crystal & space group & system & theory & result & measured \\
\hline
silver(II) oxide (AgO) & P42/mmc & +0.8% biaxial strain parallel to (001) & PBEsol & a-axis length 3.252 Å; unit cell dimension c 5.432 Å; calculated density 7.159 g cm⁻³; mean nearest-neighbour distance 2.119 Å; d_min(O–first shell) 2.119 Å; distance from O to its farthest first-shell neighbor 2.119 Å & unstrained AgO (P21/c): density = 7.4 g/cm³ (pycnometer) \\
Hf2Zr2Se4Te3S & - & sheet, -1% uniaxial strain along a shortest lattice vector & PBEsol & a-axis length 7.436 Å; cell length b 13.06 Å; mean nearest-neighbour distance 2.662 Å; thickness excluding van der Waals radii 3.453 Å; d_min(Hf–first shell) 2.511 Å; distance from Hf to its farthest first-shell neighbor 2.886 Å & - \\
W2S3Se & P3m1 & - & PBE+D3(BJ) & a-axis length 3.184 Å; unit cell dimension c 24.58 Å; calculated density 8.352 g cm⁻³; mean nearest-neighbour distance 2.430 Å & - \\
InAl4GaN6 & P3m1 & - & LDA & a-axis length 3.164 Å; unit cell dimension c 15.46 Å; calculated density 4.664 g cm⁻³; mean nearest-neighbour distance 1.902 Å & - \\
FeCoPdNi & Pmmm & - & PBEsol & a-axis length 3.567 Å; cell length b 3.587 Å; unit cell dimension c 3.691 Å; calculated density 9.842 g cm⁻³; mean nearest-neighbour distance 2.529 Å; d_min(Pd–first shell) 2.529 Å & - \\
TaTeF2 & P4/mmm & - & PBEsol & a-axis length 4.049 Å; unit cell dimension c 5.340 Å; calculated density 6.574 g cm⁻³; mean nearest-neighbour distance 2.186 Å & - \\
Co4Ta2O9 & P-3c1 & - & PBE+U & a-axis length 5.212 Å; unit cell dimension c 14.26 Å & a = 5.181, c = 14.174 Å (Nb2Mn4O9 type) \\
Ni4SiGe3 & Pmn21 & [001] axis strained uniaxially by +3% & r2SCAN & a-axis length 3.303 Å; cell length b 10.68 Å; unit cell dimension c 5.921 Å; calculated density 7.648 g cm⁻³; mean nearest-neighbour distance 2.320 Å; d_min(Si–first shell) 2.270 Å & - \\